DFT results

[r2SCAN+rVV10] amorphous SiO2 with 4.1 F per nm², etch step (*O)SiF3 + CH3F(g) → *OCH3 + SiF4(g) (CH3F breaking the last Si-O back bond; once the site has reacted with 1 HF), at the Si that starts bonded to F at 1.56, F at 1.57, F at 1.57 and O at 1.61 Å, whose 1.61 Å bond breaks, 1.45 nm² cell (remark: this method missed its lab check on barriers; one patch of a glass that a learned potential made; one site of one small amorphous model; the surface is metastable, as it has a lower form): activation energy from the adsorbed state = 2.18 eV, transition state energy ETS referenced to the free reactants = 1.96 eV, energy barrier for the back reaction from the adsorbed product complex = 2.43 eV, effective barrier (largest energy rise from an earlier to a later state along the pathway, including desorption) = 2.18 eV
[r2SCAN+rVV10] Ru(0001), with a quarter layer of O in hcp hollows (2×2), surface Ru atom (bonded to 2 H, O and 9 Ru; 1.1 Å below the adsorbate-free surface's top heavy atom) beside reacted SiH4 (split into SiH2 (on Ru) and 2 × H (on Ru)), coverage 0.99 per nm² (remark: other products may be lower): Ru-H bond length (min) = 1.95 angstrom, longest Ru–H bond length = 1.96 angstrom, d(Ru–O) = 2.02 angstrom, length of the shortest ruthenium–ruthenium bond = 2.63 angstrom, longest Ru–Ru bond length = 2.79 angstrom
[HSE06 on r2SCAN geometries] a-InGaZnO4 (cooling rate 270 K/ps), O atom (bonded to 2 Ga and 1 Zn; 3.04 Å from the defect) at an O vacancy (charge 0; the missing O was bonded to 2 In and 1 Ga; nearest metals In at 1.7 Å, In at 2.1 Å, Ga at 2.4 Å, Ga at 3.1 Å and Ga at 3.4 Å) (remark: such values missed their lab check; a learned potential made the glass; the structure isn't a minimum in HSE06): ¹⁷O quadrupole coupling C_Q (eQV_zz/h) = 4.54 MHz
[optB88-vdW//rev-vdW-DF2] an adlayer of C2H5 on Rh(111), 1.01 nm² cell: average formation energy per adsorbate at a coverage of 7.0 nm⁻², relative to gas-phase CH4 and H2 = 1.17 eV, average formation energy per adsorbate at a coverage of 7.9 nm⁻², relative to gas-phase CH4 and H2 = 1.36 eV, average formation energy per adsorbate at a coverage of 8.9 nm⁻², relative to gas-phase CH4 and H2 = 1.61 eV
[HSE06 on r2SCAN+rVV10 geometries] slab model of the orthorhombic Pca21 Hf0.5Zr0.5O2 (010) surface (free-standing, 6 cation layers), polarization along c, alternating Hf/Zr cation planes, biaxially strained by +1.5%, bare surfaces (remark: this method missed its lab check; it may have no barrier to the lower form; only metastable; the k-mesh can miss a band edge): depth of the bulk valence band maximum below the average of the two surface vacuum levels = 8.59 eV
[r2SCAN+rVV10//rev-vdW-DF2] surface reaction CO2_ads → CO_ads + O_ads on single-crystal Mo(110) (remark: the same calculation in rev-vdW-DF2 missed its lab check): activation energy from the adsorbed reactant = 0.30 eV, apparent activation barrier, referenced to the gas-phase reactant = -1.47 eV
[HSE06 on r2SCAN geometries] amorphous indium-zinc oxide (5:1 In:Zn), H atom (of a hydroxyl; nearest O at 0.971 and 2.20 Å; its O has Zn at 2.01 Å (which has 4 O), In at 2.12 Å (5 O)) at interstitial H (charge -1; as a hydroxyl; nearest metals Zn at 2.4 Å, Zn at 2.5 Å, In at 2.7 Å, In at 2.7 Å and In at 3.5 Å) (remark: such values missed their lab check, which had only other elements; a learned potential made the glass; it may ionize in a larger cell; metals trap two of the electrons, and in HSE06 such forms are almost never as stable as charge +1; includes a lasting rearrangement of the glass): ²H quadrupolar coupling constant (C_Q) = 0.282 MHz, quadrupolar asymmetry = 0.03
[transition-state theory on optB88-vdW//r2SCAN+rVV10] bare W(110), reaction SiH2(NEt2)2 → SiH(NEt2)2* + H* (SiH2(NEt2)2 = bis(diethylamino)silane) at a full inhibitor layer of butanethiol (bound by BuSH → C4H9* + S* + ½ H2; 2.7 per nm²), less one molecule per cell,, 1.48 nm² cell, gas at 10 Pa (remark: not checked against measurements; an unconfirmed saddle; with estimated vibrations): log10 of the reverse rate constant in s⁻¹ at 250 °C = 13.0, lg of the reactive collision probability at the surface at 250 °C = 0.0
[HSE06 ΔSCF on r2SCAN+rVV10 geometries] (-111)-oriented monoclinic HfO2 after surface hydroxylation (2.3 × 10¹⁴ terminal and 2.3 × 10¹⁴ bridging OH groups/cm²), surface Hf atom (bonded to 6 O, and to Se of the adsorbate; 1.7 Å below the adsorbate-free surface's top heavy atom) beside reacted H2Se (split into HSe (on Hf) and H (on O)), adsorbed at a surface density of 0.76 × 10¹⁴ per cm² (remark: its lab check passed, but had no case like this; its calibration, in a metal, may not carry over; other products may be lower; less sure for a transition metal in a compound): Hf 4f7/2 core-electron binding energy (CEBE) from the adsorbate-free substrate's vacuum level on a scale anchored to one measured line = 21.28 eV
[RPBE on rescaled rev-vdW-DF2 geometries] one Sb-for-Al substitution 1.1 Å deep in Al3Ti(110) with Al termination (remark: the same calculation in rev-vdW-DF2 missed its lab check on pure metals): energy change on replacing one aluminum atom with antimony drawn from gaseous SbH3 less 3/2 H2, the removed atom going to solid aluminum = -0.99 eV, energy change on moving the impurity to this site from an equivalent site 4.0 Å below the surface = -0.60 eV
[PBE0-D3(BJ)] gas-phase reaction WH6 + NH3 → WH5(NH2) + H2 (remark: not checked against measurements; the reactants first form a complex; the barrier from the reactants' complex may be much higher): HTS − ΣH(separated reactants) at 298 K, one step = -12.6 kJ/mol, single-step activation entropy from isolated reactants at T = 298 K, p = 1 bar = -138 J/(mol K)
[ωB97M-V//ωB97X-D3(BJ)] gaseous SiHCl3, name: trichlorosilane (TCS): energy change of the cation on relaxation from the neutral geometry = -0.53 eV